Q: What does PBE+D3(BJ) give for an atomically thin sheet of SbBr3 [C2/m, no. 12] (1-layer)?
A: The ionization energy is 6.68 eV.